Computed values

[mBEEF] W3MoS7Te (space group P3m1), Se substituting for Te, 1 in 4 (remark: doubtful: it includes the strain energy of another functional's geometry): substitution energy = -0.96 eV
[HISS] Mg6AuBi2 (space group P-62m), (10-10) surface, 19.8 Å film (remark: doubtful): electron work function = 3.83 eV
[SOGGA] RhPtCu₂(112̄0) (space group R3m), 5.3 Å thick: theoretical band-gap energy = 0.00 eV
[DFT-PBEsol] Au₆Sn₂BiSb₃ (space group Amm2): formation enthalpy = -0.08 eV per atom
[hybrid DFT (HSE06)] La2Fe2GeSi (space group P4mm), neutral Fe interstitial, 24-atom cell, from the pure elements (remark: doubtful: it includes the strain energy of another functional's geometry): energy of formation = 3.17 eV
[HSE12] CaHI, Sr substituting for Ca in a sheet, 25% Sr: theoretical max. energy gap near EF = 5.091 eV, theoretical HOMO-LUMO energy gap ΔEHL = 5.091 eV
[hybrid DFT (HSE06)] In₄PAs₂Sb (space group I4̄), N substitutional on As (site 2 of 2), substituted fraction x = 1/8: theoretical HOMO-LUMO energy gap ΔEHL = 0.089 eV
[rMS-RPBEl] AuSn2Bi (space group R-3m), (11-20) surface, 6.4 Å film: theoretical band-gap energy = 0.00 eV
[DFT-PBEsol] Al₅N₃O₃ (space group Pmm2), F substitutional on O (2-fold site), substituted fraction x = 1/12: substitution energy = 1.37 eV
[hybrid DFT (HSE06)] Ca2AuAsO6 (space group C2/m): formation enthalpy = -1.78 eV per atom
[r²SCAN+D3(BJ)-ATM] tetragonal zircon bismuth vanadate(100) (space group I4₁/amd), 7.3 Å thick: surface energy σ = 0.45 J m-2
[optB88-vdW] SnO₂ (tin dioxide) (space group P3̄m1), 2D form, 2-layer: conduction-band effective mass = 0.30 m₀
[r²SCAN-L] WAs₂ (tungsten diarsenide) (space group C2/m): electronic DOS in a window of about ±0.4 eV centered on the Fermi energy = 0.407 states/eV per atom
[PET-MAD-S 1.6 (machine-learned potential)] NaMg₂InSe₄ (space group I4̄2m): Voigt–Reuss–Hill shear modulus = 12.85 GPa, E_Hill = 34.77 GPa, C11 = 53.34 GPa, C12 = 31.82 GPa, C13 = 34.83 GPa, C33 = 44.34 GPa
[hybrid DFT (HSE06)] Y3PtZn3Si2 (space group P-62m) (remark: doubtful: it includes the strain energy of another functional's geometry): formation enthalpy = -0.87 eV per atom
[HSE06@PBE] ordered Ge₀.₅Si₀.₅O₂(001) (space group P2₁/c), 7.0 Å thick: theoretical band-gap energy = 4.88 eV
[HSE03] Sc₄PtNi₂Au(101̄0) (space group R3̄m), 6.6 Å thick (remark: doubtful: it includes the strain energy of another functional's geometry): surface energy σ = 1.44 J m-2
[DFT (r2SCAN)] Sc₃HfAl₈ (space group Cm), neutral Sc vacancy (next to 12 Al, 1 Hf and 3 Sc), 36-atom host supercell: electronic DOS in a window of about ±0.4 eV centered on the Fermi energy = 0.467 states/eV per atom
[rVV10] Bi₁₀Te₃ (space group R3̄m), neutral Bi vacancy (site 2 of 5), supercell of 52 atoms, under bismuth-rich conditions: energy of formation = 1.58 eV
[r²SCAN+rVV10] Ca₂Bi₂O₇ (space group Imma), Ge substitutional on Bi (site 2 of 2), substituted fraction x = 1/8 (remark: doubtful: it includes the strain energy of another functional's geometry): substitution energy = -1.37 eV
[DFT-PBEsol] NiBi₄ (space group P4/nbm): cell volume per atom = 26.4 A^3/atom
[DFT (r2SCAN)] TaIrSi(001) (space group Pnma), 10.9 Å thick: electron work function = 4.54 eV
[r²SCAN+rVV10] TiTa₂Ge₃Si₃ (space group C2) (remark: doubtful: it includes the strain energy of another functional's geometry): formation enthalpy = -0.38 eV per atom
[OFR2] TiGe3O8 (space group Pmmm), Sb substituting for Ti, 1 in 4: cell spin magnetic moment = 0.999 μ_B, largest on-site spin moment = 0.405 μ_B
[PBEsol+D3(BJ)] ordered Hg₀.₅Zn₀.₅O(110) (space group I4̄2d), 3.5 Å thick: electron affinity = 4.14 eV
[HISS] Y₂Sc₅GaN₈ (space group C222), neutral interstitial N, 32-atom host supercell (remark: doubtful: the result may have an error that comes from the set-up or the analysis): largest on-site spin moment = 0.270 μ_B
[HSEsol] Hf2Zr5C7 (space group R-3m), neutral Zr vacancy (site 1 of 3), 42-atom cell: electronic DOS in a window of about ±0.4 eV centered on the Fermi energy = 0.221 states/eV per atom
[DFT-PBEsol] Zr₃RhCo₂Ga₃, (101̄0) surface slab, slab thickness of about 12 Å, indexed in the ordered cell, Co atoms nearest the surface replaced with Fe: avg. NN distance rNN = 2.526 Å, thickness excluding van der Waals radii = 10.46 Å, nearest-neighbour separation between a substitutional atom and the host film = 2.464 Å
[mBEEF] Fe₃Co₂NiGe₃ (space group Amm2): electronic DOS in a window of about ±0.4 eV centered on the Fermi energy = 0.593 states/eV per atom, spin polarization around the Fermi energy = -48.38 %, largest on-site spin moment = 2.586 μ_B
[r²SCAN+D3(BJ)-ATM] Mg₅Pd₄Sn(110) (space group P4/mmm), 8.8 Å thick: theoretical band-gap energy = 0.00 eV
[DFT (r2SCAN)] TiV₂(110) (space group I4/mmm), 6.4 Å thick: electron work function = 4.73 eV
[DFT (r2SCAN)] TlCu2TaS4 (space group Pm), Nb substituting for Ta, 1 in 4: cell parameter a = 5.520 Å, unit-cell parameter b = 7.413 Å, lattice constant c = 9.597 Å, average nearest-neighbor distance at the 4-coordinate dopant site = 2.306 Å, lattice volume change on a per-atom basis = -0.043 %